Simulation summary

1. gaseous Co(MeCp)(CO)⁺, quartet, cation of: carbonyl(methylcyclopentadienyl)cobalt: B2GP-PLYP-D3(BJ)//ωB97X-D3(BJ) (remark: the doublet is spin-contaminated, so the true gap may differ much; a ground state's spin is unsure) ΔE_elec (doublet − quartet) -0.31 eV
2. gaseous RhF⁺, quartet, cation of: rhodium monofluoride: B2GP-PLYP-D3(BJ)//ωB97X-D3(BJ) (remark: the doublet is spin-contaminated, so the true gap may differ much) ΔE_elec (doublet − quartet) 0.44 eV
3. gaseous RuCl2(OH), name: dichloro(hydroxo)ruthenium: B2GP-PLYP-D3(BJ)//ωB97X-D3(BJ) (remark: a ground state's spin is unsure) ΔE_elec (doublet − quartet) 0.16 eV
4. gaseous Mo(MeCp)(NO)⁻, quartet, anion of: (methylcyclopentadienyl)(nitrosyl)molybdenum: ωB97M-V//ωB97X-D3(BJ) (remark: the doublet is spin-contaminated, so the true gap may differ much) ΔE_elec (doublet − quartet) 0.41 eV
5. gaseous MoS2⁻, quartet, anion of: molybdenum disulfide: PBE0-D3(BJ)//ωB97X-D3(BJ) (remark: the doublet is spin-contaminated, so the true gap may differ much) ΔE_elec (doublet − quartet) 0.62 eV
6. gaseous RhOBr⁻, quartet, anion of: bromooxorhodium: r2SCAN-D4//ωB97X-D3(BJ) (remark: the doublet is spin-contaminated, so the true gap may differ much) ΔE_elec (doublet − quartet) 0.16 eV
7. gaseous NiOCl, name: chlorooxonickel: ωB97M-V//ωB97X-D3(BJ) (remark: the doublet is spin-contaminated, so the true gap may differ much) ΔE_elec (doublet − quartet) 0.27 eV
8. gaseous CoCp(C2H4)⁺, quartet, cation of: (cyclopentadienyl)(ethylene)cobalt: B2GP-PLYP-D3(BJ)//ωB97X-D3(BJ) (remark: the doublet is spin-contaminated, so the true gap may differ much) ΔE_elec (doublet − quartet) 0.38 eV
9. gaseous Ta(OH)⁺, quartet, cation of: hydroxotantalum: PBE0-D3(BJ)//ωB97X-D3(BJ) (remark: the doublet is spin-contaminated, so the true gap may differ much; a ground state's spin is unsure) ΔE_elec (doublet − quartet) 0.36 eV
10. gaseous CoO(OH)⁺, quartet, cation of: hydroxooxocobalt: PBE0-D3(BJ)//ωB97X-D3(BJ) (remark: the doublet is spin-contaminated, so the true gap may differ much; a ground state's spin is unsure) ΔE_elec (doublet − quartet) 0.45 eV
11. gaseous Mo(NtBu)H2⁻, quartet, anion of: (tert-butylimido)dihydridomolybdenum: ωB97M-V//ωB97X-D3(BJ) ΔE_elec (doublet − quartet) 0.22 eV
12. gaseous Zr(SH), name: (sulfanyl)zirconium: ωB97M-V//ωB97X-D3(BJ) (remark: the doublet is spin-contaminated, so the true gap may differ much; a ground state's spin is unsure; the neutral has a lower form) ΔE_elec (doublet − quartet) 0.00 eV